Computed values

Q: What does r²SCAN give for the (001) surface of zinc diarsenide in #96 (14.5 Å film)?
A: The electron affinity is 3.5 eV.

Task: estimate the r2SCAN+rVV10 result for a sheet of HgBr2 in P-3m1 (1 layer).
Answer: electron affinity 4.8 eV

Q: What does GGA-PBEsol give for the (11-20) surface of GdTlSe2 in #166 (8.3 Å film)?
A: The electron affinity is 3.7 eV.

Q: What does HSE06+D3(BJ) give for a freestanding sheet of InGeTe3 in #162 (2 layers)?
A: The electron affinity is 4.3 eV.

Q: What does r²SCAN give for a (11-20)-cut slab of Li2TlAsI6 (about 11 Å thick (on the ordered crystal's own axes), with Br for the outermost I) (remark: doubtful: a label or description may not fit the structure that was computed)?
A: The electron affinity is 4.4 eV.

Q: What does GGA-PBEsol give for the (010) surface of AgBi2O3F in #11 (3.5 Å film)?
A: The electron affinity is 2.6 eV.

Q: What does GGA-PBEsol give for the (010) surface of AgHg2InS4 in #8 (6.2 Å film)?
A: The electron affinity is 4.2 eV.

Task: estimate the r2SCAN+D3(BJ)-ATM result for the (100) surface of Cu2HfS3 in #11 (12.1 Å film).
Answer: electron affinity 4.3 eV